Simulation summary

| Formula | Symmetry | System | Theory | Remark | Result |
|---|---|---|---|---|---|
| gas-phase dissociation FeCpH → FeH + Cp | - | - | B2GP-PLYP-D3(BJ)//ωB97X-D3(BJ) | not checked against measurements; spin-contaminated | bond dissociation energy at 0 K 3.98 eV |
| the gas-phase dissociation BCl2(OH2) → BCl2 + H2O | - | - | ωB97M-V//ωB97X-D3(BJ) | not checked against measurements | bond dissociation energy at 0 K 0.33 eV |
| clean Ge(001)-2×1, strained by −3.0% in its plane | - | reaction AsH3(g) → AsH2* + H* (dissociative adsorption) at the two atoms of one dimer (bare Ge and bare Ge), 2.41 nm² cell | transition-state theory on rev-vdW-DF2//r2SCAN+rVV10 | r2SCAN+rVV10 missed its lab check on barriers | log10 of the rate of crossing the barrier in s⁻¹ (from the gas at 1 Torr, per free site, 300 °C) 0.7; log10 of the rate of crossing the barrier in s⁻¹ (from the gas at 1 Torr, per free site, 400 °C) 0.9; log10 of the rate of crossing the barrier in s⁻¹ (from the gas at 1 Torr, per free site, 500 °C) 1.1; log10 of the rate constant of crossing the barrier in s⁻¹ (from the adsorbed state, 300 °C) 6.2; log10 of the rate constant of crossing the barrier in s⁻¹ (from the adsorbed state, 400 °C) 7.1; log10 of the rate constant of crossing the barrier in s⁻¹ (from the adsorbed state, 500 °C) 7.8 |
| amorphous InGaZnO4 cooled from the melt at 3 K/ps | - | O atom (bonded to 1 In, 1 Ga and 2 Zn at 1.87 to 2.27 Å), quenched structure 3, no defects | LAK on r2SCAN geometries | such values missed their lab check; a learned potential made the glass | quadrupole coupling C_Q of ¹⁷O 2.18 MHz |
| aqueous-phase ligand exchange [Cr(HO2)(H2O)5]²⁺ + HO2⁻ → [Cr(HO2)2(H2O)4]⁺ + H2O | - | ligand, in any protonation state: peroxide | r2SCAN-D4/SMD//B3LYP-D4 with no outer waters | the same calculation in ωB97M-V/SMD missed its lab check; the method's mean absolute error on like measurements is 8.8 log units | log10 of the binding constant at 25 °C 20.7 |
| CH3C(CH2)C(CH3)CH3 adsorbed on Al-terminated RuAl(100) | - | - | RPBE//rev-vdW-DF2 | the same calculation in rev-vdW-DF2 missed its lab check | formation energy (against CH4(g) and H2(g)) 5.54 eV |
| Co substituting for Si at the coincidence interface of Si-terminated CoSi2(111) with N-terminated wurtzite AlN(000-1) | - | one antisite atom per 1.10 nm², 9:13 coincidence of surface cells, 13.9° rotation, AlN strained by 0.7% and 0.7% | r²SCAN | not checked against measurements; an idealized interface, with no sites tried inside the AlN; the conductor would break within itself first | free-surface segregation energy from a substitutional site in bulk CoSi2 (negative if bound) (antisite atom on the CoSi2 fracture surface) -1.04 eV |
| O_Te point defect in suspended monolayer GaTe | - | - | HSE06 | not checked against measurements | formation energy when neutral (from O2 gas and solid Te) -1.09 eV |
| intact In–O bond close to the interface between amorphous SiO2 and the amorphous InGaZnO4 beneath it (model 2) | - | 0.4 Å into the amorphous SiO2 from interface 1, total charge 0, reaction: In-O + HF → In-F + H-O | r²SCAN | one path at one site in one model; the bonds that change differ from those named; the end is hardly a minimum; only H's modes are counted, with one too many at the saddle; not checked against measurements | zero-point correction to the forward barrier (with hydrogen) 0.028 eV; zero-point correction to the forward barrier (with deuterium) 0.020 eV; zero-point correction to the reverse barrier (with hydrogen) -0.004 eV; zero-point correction to the reverse barrier (with deuterium) -0.003 eV; zero-point correction to the reaction energy (with hydrogen) 0.032 eV; zero-point correction to the reaction energy (with deuterium) 0.022 eV |
| MgO | #225 | Mg primary knock-on atom (PKA), E_PKA = 67.5 eV, single run, coordination 6 O, 184-atom box, 0 K, recoil angle ≈3° to [111] and 52° to a PKA-to-neighbor bond vector, impact parameter b = 0.2 Å for O 3.6 Å ahead | RPBE on r2SCAN geometries | not checked against measurements | potential energy over the perfect crystal's (at the trajectory's highest frame) 45.73 eV |
| I41/amd TiO2 (anatase) as a freestanding (001) slab 8 cation layers thick | - | pristine surface | one-shot HSE06 on r2SCAN+rVV10 orbitals and geometries | not checked against measurements; one-shot gaps come out too wide in this compound; the k-mesh can miss a band edge | electron affinity (mean of both faces) 3.84 eV; calculated band gap (counting any surface states) 3.67 eV |
| substitution of C5H5N for H2O in aqueous [Zn(H2O)6]²⁺ to form [Zn(C5H5N)(H2O)5]²⁺ | - | ligand, in any protonation state: pyridine | DLPNO-CCSD(T)/CBS//B3LYP-D4 plus ωB97M-V/SMD solvation with no outer waters | the same calculation in ωB97M-V/SMD missed its lab check; the method's mean absolute error on like measurements is 9.5 log units | log10 of the binding constant at 25 °C 2.0 |
| GaAs | #216 | copper on the gallium sublattice at the Ga-core 30° Shockley partial dislocation, Burgers vector 1/6⟨112⟩, line along ⟨110⟩, glide plane (111), core structure: glide set, with its core atoms paired along the line, one defect per 16.0 Å of line | dielectric-dependent r2SCAN hybrid on r2SCAN geometries | the same calculation in r2SCAN missed its lab check in Si | binding energy to the dislocation (positive if they attract, Fermi level at mid-gap, charge 0 at the core and -2 in the bulk) 0.80 eV |
| amorphous In-Ga-Zn oxide (In:Ga:Zn = 3:1:2) | - | O atom (bonded to 3 In and 1 Zn; 3.56 Å from the defect) at an O vacancy (charge +2; the missing O was bonded to 3 In and 1 Zn; nearest metals Zn at 1.9 Å, In at 1.9 Å, In at 2.6 Å, In at 2.9 Å and In at 3.0 Å) | r²SCAN | not checked against measurements; a learned potential made the glass; without the cell's charged background, about 0.2 eV higher per unit of positive charge; with the core hole its sign may differ | initial-state O 1s binding-energy shift (relative to its element's mean in the defect-free film) -0.32 eV; initial-state O 1s binding-energy shift (relative to the same atom without the defect) -0.05 eV |
| free pair of neutral magnesium and krypton atoms | - | energetically most favorable electronic state identified | scalar-relativistic r2SCAN | - | highest occupied orbital energy (0.2 Å apart) -4.06 eV; highest occupied orbital energy (0.25 Å apart) -3.14 eV; highest occupied orbital energy (0.3 Å apart) -4.25 eV; highest occupied orbital energy (0.35 Å apart) -3.67 eV; highest occupied orbital energy (0.4 Å apart) -3.23 eV; highest occupied orbital energy (0.45 Å apart) -2.92 eV |
| hydroxylated m-ZrO2(-111) slab carrying 4.5 bridging OH per nm² | - | reaction O-[C3H9Si]* + MoCl5 → O-MoCl4* + [C3H9Si]Cl at a full inhibitor layer of (dimethylamino)trimethylsilane (bound by SiMe3(NMe2) + H* → SiC3H9* + C2H7N; 3.0 per nm²), 1.33 nm² of surface per supercell | rev-vdW-DF2//r2SCAN+rVV10 | not checked against measurements; a higher saddle may lie on the way; a surface atom is drawn up, over an unknown barrier; an unconfirmed saddle; other bonds change too | transition-state energy (relative to the separated reactants) 0.28 eV; activation barrier (from the adsorbed state) 0.66 eV |
| Zn and Ti co-doped wurtzite AlN (16.7% and 16.7% of cation sites, respectively) | - | film orientation (0001), -1% biaxial strain, single quasi-random Al32Zn8Ti8N48 supercell, mono-domain | r2SCAN+rVV10 | not checked against measurements | piezoelectric constant e33 1.34 C/m²; piezoelectric constant e31 -0.60 C/m²; piezoelectric constant e15 -0.30 C/m²; piezoelectric constant e31,f of a clamped film -1.12 C/m² |
| third transition state in the aqueous cleavage of the Ge-O bond of GeCl3-OGeH3 (a cluster model of GeO2) by HF with H3O⁺ | - | 3 further explicit waters, etchant at 1 mol/L, its parts already together, associative path; at this point: Ge-O forms and H transfer | B3LYP-D4/C-PCM | - | Ge-O distance (bond to the leaving group) 1.904 Å; magnitude of the imaginary frequency 353 cm-1; Ge-O distance (forming bond) 2.972 Å; angle between the forming bond and the bond to the leaving group 73 degrees |
| isolated slab with 8 metal-atom layers built from bulk ferroelectric Pca21 Hf0.5Zr0.5O2 in the (110) orientation | - | polar axis c, Hf and Zr in alternate planes, with 1 × (3 O replaced by 2 N) on each face per 37 Å² cell | r2SCAN+rVV10 | the same calculation in HSE06 missed its lab check; the k-mesh can miss a band edge | ionisation energy (from the bulk band edge, face with the higher vacuum level) 6.02 eV; ionisation energy (from the bulk band edge, face with the lower vacuum level) 5.67 eV |
| gaseous IrMe | - | name: methyliridium | B2GP-PLYP-D3(BJ)//ωB97X-D3(BJ) | not checked against measurements | vertical ionization energy 8.37 eV; adiabatic ionization energy 8.34 eV |
| Rh(211) with adsorbed CH2CH(CH2)O | - | - | optB88-vdW//rev-vdW-DF2 | the same calculation in rev-vdW-DF2 missed its lab check | formation energy (against CH4(g), H2O(g) and H2(g)) 2.71 eV |
| dried a-SiO2 with strained, exposed Si atoms and 1.4 free OH groups per nm² | - | surface O atom (bonded to 2 Si, and to Al of the adsorbate; 0.8 Å below the adsorbate-free surface's top heavy atom) beside reacted AlCl3 (split into AlCl2 (on O) and Cl (on Si)), surface concentration Γ = 0.69 nm⁻² | r2SCAN+rVV10 | one small patch, and a learned potential made the glass; the surface is metastable, as it has a lower form; other products may be lower | shortest bond length O-Si 1.76 Å; longest bond length O-Si 1.78 Å; bond length O-Al (to the adsorbate) 1.93 Å |
| C on B's site beside a vacancy of N in free-standing monolayer h-BN | - | - | HSE06 | such sites, shapes and spins missed their lab check | net spin moment (charge +2) 0.0 μB; distance from the C atom to its nearest neighbour, N (charge +2) 1.34 Å; Bader charge of the C atom (charge +2) 0.92 e; net spin moment (charge +1) 1 μB; distance from the C atom to its nearest neighbour, N (charge +1) 1.32 Å; Bader charge of the C atom (charge +1) 1.21 e |
| 4H-SiC | - | O_C-O_C pair, 4H polytype, charge -1, spin 1/2, on the hexagonal site of C and the hexagonal site of C, about C1 symmetry, nucleus: O with 3 Si at 1.67 to 1.92 Å, part of the defect, 1.86 Å from the atom with the most spin | PBEsol on HSE06 geometries | - | isotropic ¹⁷O hyperfine coupling a -7.59 MHz; axial ¹⁷O hyperfine coupling b (A∥ = a + 2b) -3.09 MHz; quadrupole coupling eQVzz/h of ¹⁷O 3.57 MHz; net spin on the atom (in its Voronoi cell) 0.024 electrons |